KSr(OH)Se·4H2O (P4mm, #99); r²SCAN+rVV10; total magnetic moment per atom 0.00 μB per atom
cesium tetrabromopalladate(II) (Cs2PdBr4) (Cmce, #64); r²SCAN+rVV10; total magnetic moment per atom 0.00 μB per atom
AuBa3 (P6_3/mcm, #193); PBEsol; total magnetic moment per atom 0.00 μB per atom
HfMnSr2O6 (I4/m, #87); r²SCAN+U; total magnetic moment per atom 0.00 μB per atom
Hf6Ir16Si7 (Fm-3m); r2SCAN; total magnetic moment per atom 0.00 μB per atom
OsTa (P4/mmm, #123); PBE; total magnetic moment per atom 0.00 μB per atom
FeMnSiN3 (C2, #5); r2SCAN; total magnetic moment per atom 0.00 μB per atom
Mn3Ni2F10 (C2/m, #12); r²SCAN+U (remark: the magnetic order is undecided); total magnetic moment per atom 0.00 μB per atom
SrCd2Ga2 (I4/mmm); r2SCAN; total magnetic moment per atom 0.00 μB per atom
SrGe3O6 (P-31c, #163); r2SCAN; total magnetic moment per atom 0.00 μB per atom
TaCd2LuO6 (R3, #146); r²SCANh; total magnetic moment per atom 0.00 μB per atom
V5B4S4 (C2/m, #12); PBE; total magnetic moment per atom 0.00 μB per atom
VTh2CrS6 (P2_1/c, #14); r2SCAN; total magnetic moment per atom 0.00 μB per atom
mercury(II) bromide iodide (HgIBr) (Cmc2_1, #36); rev-vdW-DF2; total magnetic moment per atom 0.00 μB per atom
VZr2I6 (R-3m, #166); r²SCAN+rVV10; total magnetic moment per atom 0.00 μB per atom
SnSc2Rb2Se5 (P2_1/m, #11); r²SCAN+rVV10; total magnetic moment per atom 0.00 μB per atom